compound, space group, functional, result
rhombohedral Pd6La2BAs, R-3m, r2SCAN, spectral reflectance R(λ) at 450 nm 41 %; spectral reflectance R(λ) at 550 nm 50 %; spectral reflectance R(λ) at 633 nm 51 %; spectral reflectance R(λ) at 650 nm 50 %
Zr2CoPt, Amm2, r2SCAN, abs(m_spin) on Co (SOC) 1.06 Bohr magnetons
trigonal lithium tin vanadium chloride (LiSnVCl6), P-31c, r2SCAN+U, abs(m_spin) on V (SOC) 1.76 Bohr magnetons
monoclinic thallium bismuth neptunium sulfide (Tl3BiNp2S6), C2/m, r2SCAN+rVV10, nearest-neighbour Np–S distance 2.81 Å; nearest-neighbour Bi–S distance 2.84 Å; nearest-neighbour Tl–S distance 3.20 Å